First-principles data

Compound & Space group & Case & Theory & Remark & Result \\
\hline
wurtzite ZnO & P6$_{3}$mc & Li$_\text{Zn}$–F$_\text{O}$ pair, charge 0, atom: Li with 3 O at 1.92 to 1.93 Å and 1 F at 2.12 Å, part of the defect & HSE06 ΔSCF on r²SCAN geometries & such values missed their lab check, which had only other elements & core-level Li 1s binding-energy shift (relative to Li on Zn's site at charge -1) 0.95 eV \\
CH$_{2}$CCHCCH adspecies on the Al termination of CuAl$_{2}$(001) (theta phase) & - & - & rev-vdW-DF2 & - & shortest bond from adsorbate C to surface Al 2.00 Å; longest C-H bond length within the adsorbate 1.11 Å; longest C-C bond length within the adsorbate 1.44 Å \\
dissociation of [Ni(CH$_{2}$N$_{5}$)(H$_{2}$O)$_{5}$]⁺ into [Ni(CH$_{2}$N$_{5}$)(OH)(H$_{2}$O)$_{4}$] and H⁺ in aqueous solution & - & ligand, in any protonation state: 5-aminotetrazolate & LC-ωPBE-D3(BJ)/SMD//B3LYP-D4 with no outer waters and a literature proton hydration energy & the same calculation in ωB97M-V/SMD missed its lab check; the method's mean absolute error on like measurements is 4.1 log units & pKa at 25 °C 13.4 \\
gas-phase ion-pair formation e⁻ + Ru(allyl)Br(CO)3 → Ru(allyl)Br(CO)2⁻ + CO⁺ + e⁻ & - & - & r²SCAN-D4//ωB97X-D3(BJ) & not checked against measurements & thermochemical threshold energy at 0 K 13.33 eV \\
2H-WSe$_{2}$ & - & Mn$_\text{W}$ & DD-RSH-CAM & less sure for a partly filled d or f shell; this method missed its lab check & transition level above valence band (0/-1) 0.61 eV; transition level below conduction band (0/-1) 0.90 eV \\
HF$_{2}$⁻-induced Si–Si cleavage of Si(SiH$_{3}$)F$_{2}$-SiH$_{3}$ in water (cluster model for Si) & - & with 3 extra explicit water molecules and 1 M etchant, via an associative route & ωB97M-V/SMD//B3LYP-D4 & this method missed its lab check; in ωB97M-V/SMD it lies below a neighboring minimum, so is no barrier from that side & Gibbs energy of the fourth transition state relative to the separated reactants (2 H transfers, 25 °C) 18.8 kJ/mol \\
amorphous SiO2 with 4.1 OH per nm² & - & bis(ethylcyclopentadienyl)ruthenium adsorbed on a full inhibitor layer of acetylacetone (enol) (bound by Hacac → C5H7O2* + H*; 0.7 per nm²), 1.45 nm² cell & transition-state theory on r²SCAN+rVV10 & not checked against measurements; one patch of a glass that a learned potential made; the slab has a lower form; with estimated vibrations & Arrhenius activation energy of molecular desorption (250 °C) 0.94 eV; log10 of the prefactor of molecular desorption in s⁻¹ (250 °C) 18.2; log10 of the rate constant of molecular desorption in s⁻¹ (150 °C) 7.0; log10 of the rate constant of molecular desorption in s⁻¹ (250 °C) 9.2; log10 of the rate constant of molecular desorption in s⁻¹ (350 °C) 10.6 \\
the gas-phase reaction GaEt3(NH3) → GaEt3 + NH3 & - & - & a collision-limit estimate on PBE0-D3(BJ) & not checked against measurements & log10 of an upper bound on the high-pressure rate constant in s⁻¹ (200 °C) 9.7; log10 of an upper bound on the high-pressure rate constant in s⁻¹ (300 °C) 11.0; log10 of an upper bound on the high-pressure rate constant in s⁻¹ (400 °C) 11.8 \\
amorphous In-Zn-O with In:Zn = 1:5 & - & O atom (bonded to 1 In and 3 Zn at 2.00 to 2.16 Å), quenched structure 1, no defects & LAK on r²SCAN geometries & such values missed their lab check; a learned potential made the glass & quadrupole coupling C_Q of ¹⁷O 1.89 MHz \\
AlH(CH$_{3}$)$_{2}$Cl(ads) → Al(CH$_{3}$)$_{2}$Cl(ads) + H(ads) on Al-terminated γ-TiAl(110) & - & - & harmonic transition-state theory on r²SCAN+rVV10//rev-vdW-DF2 & the same calculation in rev-vdW-DF2 missed its lab check on barriers; the saddle has no imaginary mode on a rigid slab; the slab's lower magnetic state isn't used & log10 of the backward rate constant in s⁻¹ (300 °C, per site at unit coverages) 7.8 \\
amorphous InGaZnO4 & - & Zn atom (bonded to 5 O; 3.92 Å from the defect) at interstitial H (charge -1; as H on metal; nearest metals Zn at 1.8 Å, Ga at 1.8 Å, In at 2.1 Å, In at 2.7 Å and Zn at 3.1 Å) & HSE06 on r²SCAN geometries & such values missed their lab check; a learned potential made the glass; usually not the lowest form at this charge & quadrupole coupling C_Q of ⁶⁷Zn 29.0 MHz \\
clean W(110) & - & surface W atom (bonded to 10 W, and to N of the adsorbate; 0.1 Å above the adsorbate-free surface's top heavy atom) beside intact adsorbed SiMe3(NHSiMe3), adsorbed at a surface density of 0.88 × 10¹⁴ per cm² & r²SCAN ΔSCF on r²SCAN+rVV10 geometries & its lab check passed, but had no case like this; at best metastable, as a reacted form is lower & core-level W 4f7/2 binding energy (from the Fermi level, calibrated to one measured line) 31.32 eV; core-level W 4f7/2 binding-energy shift (relative to the substrate's own line) -0.07 eV; initial-state part of the W 4f7/2 shift (relative to the substrate's own line) 0.13 eV; final-state (screening) part of the W 4f7/2 shift (relative to the substrate's own line) -0.20 eV \\
NiAl & Pm$\bar{3}$m & under uniaxial compression along [110], all other stress components relaxed & DFT (r2SCAN) & not checked against measurements & ideal compressive strength (first peak of the true stress) 17.0 GPa; engineering compressive strain at the peak stress 12 %; ratio of the ideal strength to the Young's modulus 0.076 \\
monoclinic ZrO$_{2}$ & - & Al$_\text{Zr}$, charge state -1, free-carrier scattering neglected, defect concentration 1 × 10²⁰ cm⁻³, directionally averaged & PBEsol (partly with r²SCAN force constants) + T-matrix and Boltzmann transport & the same calculation in r2SCAN missed its lab check on dopants that give free carriers; the host's anharmonic force constants fit less well than usual & lattice thermal conductivity at 300 K (with only the defect's mass change) 10.4 W/(m K) \\
clean (100) surface of TiN & - & reaction IMe → C5H7N2* + H* (by C-H scission, on the surface's metal atoms; IMe = 1,3-dimethylimidazol-2-ylidene), slab cell with a surface area of 1.16 nm² & rev-vdW-DF2//r²SCAN+rVV10 & r2SCAN+rVV10 missed its lab check on barriers & activation barrier (from the adsorbed state) 1.49 eV; transition-state energy (relative to the separated reactants) 0.08 eV \\
C & Fd-3m & in tension along [221], other stresses relaxed & DFT-PBEsol & the same calculation in r2SCAN missed its lab check & ideal tensile strength (first peak of the true stress) 93.1 GPa \\
ruthenium (0001) surface with an ordered (2×2) oxygen adlayer in hcp hollows at 1/4 monolayer coverage & - & MoO2Cl2 adsorbed, slab cell with a surface area of 1.01 nm² & transition-state theory on optB88-vdW//r²SCAN+rVV10 & not checked against measurements & Arrhenius activation energy of molecular desorption (250 °C) 1.93 eV; log10 of the rate constant of molecular desorption in s⁻¹ (150 °C) -5.2; log10 of the rate constant of molecular desorption in s⁻¹ (250 °C) -0.7; log10 of the rate constant of molecular desorption in s⁻¹ (350 °C) 2.2; log10 of the rate constant of molecular desorption in s⁻¹ (450 °C) 4.3 \\
6-fold site of α-AlF$_{3}$(01$\bar{1}$2) & - & ligand transfer F* + HCl → Cl* + HF, which hands Cl to a top Al atom (originally bonded to 6 F), A = 1.92 nm² per surface cell & r²SCAN+rVV10 & not checked against measurements & adsorption energy before reaction (negative if bound) -1.12 eV; reaction energy (from the separated reactants to the separated products) 0.35 eV; reaction energy (from the separated reactants to the adsorbed products, before desorption) -1.15 eV; desorption energy of the gaseous product 1.50 eV \\
gaseous IrH(acac)(NH2) & - & acac: acetylacetonate & r²SCAN-D4//ωB97X-D3(BJ) & - & energy of the triplet relative to the singlet 23.9 kJ/mol \\
Cu adatom on free-standing DV-graphene & - & - & r²SCAN+rVV10 & this method missed its lab check & binding energy (at its deepest site, against the free atom, positive if bound) 5.80 eV; energy relative to bulk Cu (at its deepest site) -1.66 eV; energy relative to an adatom on the pristine sheet (at its deepest site) -5.17 eV \\
Sb adatom on free-standing single-layer 1T-PtSe$_{2}$ with a V_Pt monovacancy & - & where the adatom comes to rest from above, 2D periodic sheet model with 47 atoms & r²SCAN+rVV10 & - & highest filled level relative to the vacuum (on the atom's side) -5.00 eV; lowest empty level relative to the vacuum (on the atom's side) -4.73 eV \\
elementary step *SiHBr$_{2}$ → *SiBr$_{2}$ + *H on the Si/Ti-terminated (131) facet of TiSi$_{2}$ (C54 structure, a < b < c) & - & - & RPBE//rev-vdW-DF2 & a reactant or product has no intact minimum & activation barrier from the adsorbed reactant 0.63 eV \\
clean Ir(111) & - & O atom (in CO; bonded to C) of the adsorbed product of the step CoCp(CO)2 → Co(C5H5)(CO)* + CO*, adsorbed at a surface density of 0.98 × 10¹⁴ per cm² & RPBE ΔSCF on r²SCAN+rVV10 geometries & its lab check passed, but had no case like this; the product may have lower forms & core-level O 1s binding energy (from the Fermi level, calibrated to one measured line) 530.17 eV \\
hexagonal La$_{2}$O$_{3}$ & P$\bar{3}$m1 & Al$_\text{La}$, in the q = 0 charge state & DFT (r2SCAN) & such values missed their lab check, which had only other elements & initial-state La 3d binding-energy shift from the perfect crystal (mean over 3 atoms 3.3 Å from the defect's centre) 0.02 eV; initial-state La 3d binding-energy shift from the perfect crystal (mean over 6 atoms 3.9 Å from the defect's centre) 0.12 eV \\
polar orthorhombic (Pca21) Hf0.5Zr0.5O2 with Sc on 6.25% of the cation sites and compensating vacancies on 1.56% of the O sites & - & (001) film at +1% biaxial strain, one quasi-random Hf15Zr15Sc2O63 cell & r²SCAN+rVV10 & not checked against measurements & lattice constant a 5.293 Å; lattice constant b 5.090 Å; lattice constant c 5.044 Å \\
Si(nPr)Cl3 adsorbed on β-Si3N4(0001) with 6.0 F and 6.0 NH per nm² & - & not dissociated, surface concentration 0.67E14 cm-2 & r²SCAN+rVV10 & - & shortest nonbonded distance from adsorbate Cl to surface H 2.71 Å; largest change in Si-Cl bond length on adsorption 0.016 Å \\
NiAs-type LaI & - & structure optimized with r2SCAN & LAK & the structure isn't fully relaxed; without dispersion, so weakly bound layers or chains may lie too far apart & ballistic conductance per area (across the (0001) plane) 0.109 ×10¹⁵ S/m²; ballistic conductance per area (across the (10-10) plane) 0.239 ×10¹⁵ S/m²; ballistic conductance per area (across the (11-20) plane) 0.243 ×10¹⁵ S/m²; ballistic conductance per area (across the (10-11) plane) 0.229 ×10¹⁵ S/m² \\
CoSi$_{2}$ & Fm$\bar{3}$m & off-center F on Co's site & RPBE + defect scattering theory & not checked against measurements & residual resistivity in the dilute limit 21.5 μΩ cm per at.% \\
gaseous V(NH2)3 & - & name: triamidovanadium & binary-encounter-Bethe (BEB) theory on Hartree-Fock orbitals with an ωB97M-V threshold & not checked against measurements; Hartree-Fock's electronic state may differ from DFT's & total electron-impact ionization cross section at 8 eV 0.0366 Å²; total electron-impact ionization cross section at 10 eV 0.255 Å²; total electron-impact ionization cross section at 12 eV 0.896 Å²; total electron-impact ionization cross section at 15 eV 2.11 Å²; total electron-impact ionization cross section at 20 eV 4.50 Å²; total electron-impact ionization cross section at 30 eV 7.86 Å² \\
(0001) surface of 4H-SiC with every top-layer Si atom terminated by a single OH & - & Hf atom (bonded to 4 F, and to 3 O of the surface) of intact adsorbed HfF4, adsorbed at a surface density of 1.02 × 10¹⁴ per cm² & r²SCAN ΔSCF on r²SCAN+rVV10 geometries & not checked against measurements; an idealized termination; less sure for a transition metal in a compound & core-level Hf 4f7/2 binding-energy shift (relative to Hf bonded to 4 F in gaseous HfF4) -3.19 eV; initial-state part of the Hf 4f7/2 shift (relative to Hf bonded to 4 F in gaseous HfF4) -1.42 eV; final-state (screening) part of the Hf 4f7/2 shift (relative to Hf bonded to 4 F in gaseous HfF4) -1.77 eV \\
aqueous [Ce(C2H3O2)(OH)(H2O)5]⁺ & - & distorted dodecahedral, doublet, ligand bound by 2 carboxyl O; ligand, in any protonation state: acetate & B3LYP-D4/C-PCM with no outer waters & - & shortest bond length from Ce to the ligand's carboxyl O 2.603 Å; longest bond length from Ce to the ligand's carboxyl O 2.653 Å; bond length from Ce to hydroxide 2.207 Å; shortest bond length from Ce to water 2.607 Å; longest bond length from Ce to water 2.631 Å \\
the gas-phase reaction Al(CH3)3 + SiF(OSiH3)3 → Al(CH3)2F + Si(CH3)(OSiH3)3 & - & second reactant: a molecular model of a fluoride; surface modeled: silica & ωB97X-D3(BJ) & - & reaction entropy at 298 K and 1 bar -1.8 J/(mol K); zero-point contribution to the reaction enthalpy 3.9 kJ/mol \\